crystal  symmetry  system  theory  average nearest-neighbor distance [angstrom]  extent of the slab's atomic coordinates along the surface normal [angstrom]  shortest interatomic contact [angstrom]
AgBaF6(010) surface  C2/m  d_slab = 11.5 Å  r²SCAN  2.071  10.35  1.912